{"formula": "Ni₃Cu₄", "sg": "I4/mmm, No. 139", "case": "neutral Cu-site vacancy (site 2 of 2), Ni-rich case, periodic cell with 35 atoms", "xc": "r²SCAN+rVV10", "remark": "doubtful: it includes the strain energy of another functional's geometry", "E_f [eV]": 1.61}
{"formula": "NpAs2", "sg": "P4/nmm", "case": "neutral As vacancy (5-fold site), 24-atom cell, As-rich", "xc": "r2SCAN", "remark": "doubtful: it includes the strain energy of another functional's geometry", "E_f [eV]": 1.65}
{"formula": "CoCuSnBi", "sg": "P3m1, No. 156", "case": "neutral interstitial Bi, 36-atom supercell, elemental reference states", "xc": "r²SCAN+SOC", "remark": "doubtful: it includes the strain energy of another functional's geometry", "E_f [eV]": 2.52}
{"formula": "VSe₂H", "case": "neutral Se-site vacancy in a sheet, 48-atom supercell, elemental reference states", "xc": "PET-OMat-S (machine-learned potential)", "E_f [eV]": 1.37}
{"formula": "CdZnSn₂As₄", "sg": "I4̄, No. 82", "case": "neutral Zn-site vacancy, 40-atom supercell, elemental reference states", "xc": "MACE-MPA-0 (machine-learned potential)", "E_f [eV]": 1.20}
{"formula": "W₂MoReS₈", "sg": "Imm2, No. 44", "case": "neutral antisite Mo on the W sublattice, 24-atom supercell, elemental reference states", "xc": "PET-OMat-S (machine-learned potential)", "remark": "doubtful: it includes the strain energy of another functional's geometry", "E_f [eV]": -0.21}
{"formula": "SrY₃In₄", "sg": "P4/mmm, No. 123", "case": "neutral Sr-site vacancy, 32-atom supercell, elemental reference states", "xc": "PBEsol", "E_f [eV]": 1.44}
{"formula": "HfRhSn", "sg": "P6̄2c, No. 190", "case": "neutral Rh-site vacancy (10-fold site), 36-atom supercell, elemental reference states", "xc": "r2SCAN", "E_f [eV]": 2.81}